Computed values

With HSEsol, we obtain for Bi2Mg16Cd7Te23 (P1) a calculated band gap including spin-orbit coupling of 0.77 eV, a volumetric mass density of 4.63 g/cm^3 and an energy relative to competing phases of 57 meV per atom. With r2SCANh, we obtain for Ca2TiSn(SO4)6 (R3) a calculated lowest direct bandgap of 3.96 eV, a calculated band gap including spin-orbit coupling of 3.94 eV, a volumetric mass density of 2.71 g/cm^3 and an energy relative to competing phases of -2 meV per atom.